First-principles data

Calculations on an atomically thin sheet of rhombohedral Mg2SeI2 (R-3m) (2-layer) with rMS-RPBEl yield an ionization energy of 6.16 eV. Calculations on a neutral Au interstitial in Au9CuIn2 (P4/mmm) (24-atom cell, from the pure elements) with PET-MAD-S 1.6 (machine-learned potential) yield a formation energy of 2.10 eV. Calculations on a (311) film of Ag (about 10 Å thick) with DFT-HSE06 yield a theoretical E_g of 0.00 eV. With DFT-PBEsol, we obtain for Ta3Ag (Pm-3n) a mean atomic volume of 17.4 Å3/atom. With DFT (LDA), we obtain for Ta2Sn3S2Se8 (P3m1) a density of electronic states g(E) within roughly 0.4 eV on either side of the Fermi level of 0.317 states/eV per atom. Calculations on a neutral O vacancy (site 2 of 8) in Sr3CaSn4O12 (Pm) (40-atom cell, from the pure elements) with PBEsol+D3(BJ) (remark: doubtful: it includes the strain energy of another functional's geometry) yield a formation energy of 4.48 eV. Calculations on tetragonal Tl2PdNaF6 (I4/mmm) with r2SCAN+SOC yield a density of electronic states g(E) within roughly 0.4 eV on either side of the Fermi level of 0.285 states/eV per atom. Calculations on tetragonal AgMg2Ca3 (P4/mmm) with r2SCAN+D3(BJ) yield a heat of formation of -0.13 eV/atom. Calculations on the (010) surface of ScAgF4 (P21/c) (5.2 Å film) with DFT-PBEsol yield a nearest-neighbor distance averaged over all atoms of 2.024 angstrom, a slab thickness between the outermost nuclei of 4.038 angstrom and a minimum interatomic distance of 1.951 angstrom. Calculations on a neutral missing Zn atom (VZn) in tetragonal ZnAu2Ni (P4/mmm) (vs. pure elements, 32 atoms/cell) with PET-OMat-S (machine-learned potential) yield a formation energy of 1.18 eV. Calculations on tetragonal Si11C (P-4m2) with GFN1-xTB (tight binding) yield a density of electronic states g(E) within roughly 0.4 eV on either side of the Fermi level of 0.075 states/eV per atom. Calculations on a tetragonal SnIn2Se(110) slab (I-42d) (9.0 Å thick layer) with GW (G0W0@PBEsol) yield a theoretical E_g of 1.22 eV.